Compound, System, Theory, Remark, Result
3C-SiC (F-43m) with Al on 1.56% of the C sites (7.6×10²⁰ cm⁻³), "periodic array of neutral dopants, at the undoped r2SCAN lattice, no spin-orbit coupling", r2SCAN meta-GGA, not checked against measurements; one dopant per cell can't show mixed charge states, host-band free-carrier count per dopant 0.00
Sn-substituted 3C-SiC (F-43m) at a doping level of 1.8×10²¹ atoms/cm³ (3.7% of C lattice positions), "periodic array of neutral dopants, at the undoped r2SCAN lattice, no spin-orbit coupling", LAK on r2SCAN geometries, not checked against measurements, host-band free-carrier count per dopant 0.00
InGaZnO4 (space group R3m) doped with 1.4×10²¹ cm⁻³ Be on 11.1% of the Zn sites, "crystal with Ga and Zn in separate layers, periodic array of neutral dopants, at the undoped r2SCAN lattice, no spin-orbit coupling", HSE06 on r2SCAN geometries, not checked against measurements, "host-band free-carrier count per dopant 0.00; calculated undoped band-gap energy Eg0 2.995 eV; calculated bandgap from the top of the filled bands to the bottom of the empty bands in the doped cell, on the sampled k-mesh 3.044 eV"
"Si-doped SnO2 (P42/mnm, 3.12% of Sn sites substituted, 8.6×10²⁰ cm⁻³)", "periodic array of neutral dopants, at the undoped r2SCAN lattice, no spin-orbit coupling", TASK on r2SCAN geometries, not checked against measurements, host-band free-carrier count per dopant 0.00
In2O3 (Ia-3) with Al on 1.56% of the In sites (4.8×10²⁰ cm⁻³), "periodic array of neutral dopants, site beside 6 O, at the undoped r2SCAN lattice, site symmetry -3, no spin-orbit coupling", LAK on r2SCAN geometries, "not checked against measurements; another form is close in energy, and other methods may prefer it", host-band free-carrier count per dopant 0.00
F-43m 3C-SiC with 1.56% In occupancy of the C site (7.6×10²⁰ cm⁻³), "periodic array of neutral dopants, at the undoped r2SCAN lattice, no spin-orbit coupling", TASK on r2SCAN geometries, not checked against measurements; one dopant per cell can't show mixed charge states, host-band free-carrier count per dopant 0.00
"Si-substituted GaN (P63mc, N-site dopant fraction 2.08%, dopant density 9.2×10²⁰ cm⁻³)", "periodic array of neutral dopants, at the undoped r2SCAN lattice, no spin-orbit coupling", LAK on r2SCAN geometries, not checked against measurements; one dopant per cell can't show mixed charge states, host-band free-carrier count per dopant 0.00
SiGe (F-43m) at 6.25% N occupancy of the Ge site (1.5×10²¹ N atoms per cm³), "ordered alloy, periodic array of neutral dopants, at the undoped r2SCAN lattice, site symmetry 3m, no spin-orbit coupling", TASK on r2SCAN geometries, "not checked against measurements; another form is close in energy, and other methods may prefer it; one dopant per cell can't show mixed charge states", host-band free-carrier count per dopant 0.00